compound & symmetry & system & method & result \\
\hline
Ta2WMoSe8 & P3m1 & +1.5% uniaxial strain along [11-20] & LDA & density of states N(E) averaged over approximately E_F ± 0.4 eV 0.358 states/eV per atom \\
tetragonal Li2SrTa2S7 & #139 & at the lattice parameters of Li2SrTa2Se7 & PBEsol & density of states N(E) averaged over approximately E_F ± 0.4 eV 0.157 states/eV per atom \\
HfNbV2O8 & C2/m & -1.2% biaxial strain in the (100) plane & RPBE & density of states N(E) averaged over approximately E_F ± 0.4 eV 0.487 states/eV per atom; spin polarisation near the Fermi level 98.98 %; largest atomic spin magnetic moment 1.439 μB \\
Ga3N2P & P3m1 & +1.2% biaxial strain in the (0001) plane & PBEsol & density of states N(E) averaged over approximately E_F ± 0.4 eV 0.051 states/eV per atom; strain energy 2.858 meV/atom; mean biaxial stress (tension positive) 3.135 GPa \\
tetragonal ZrNbCN & #99 & +3% biaxial strain parallel to (001) & r2SCAN & density of states N(E) averaged over approximately E_F ± 0.4 eV 0.394 states/eV per atom \\
trigonal ZrV5CN5 & #156 & +2% biaxial strain parallel to (0001) & PBE & density of states N(E) averaged over approximately E_F ± 0.4 eV 0.506 states/eV per atom \\
cubic Ta4Co7Ge6 & #229 & - & PBE & density of states N(E) averaged over approximately E_F ± 0.4 eV 0.785 states/eV per atom; spin polarisation near the Fermi level 16.77 %; arithmetic mean of the Voigt and Reuss shear moduli 87.47 GPa; E_Hill 229.2 GPa; C11 300.2 GPa; C12 151.4 GPa \\
orthorhombic Ba3MgSi8 & #65 & - & PBEsol & density of states N(E) averaged over approximately E_F ± 0.4 eV 0.520 states/eV per atom \\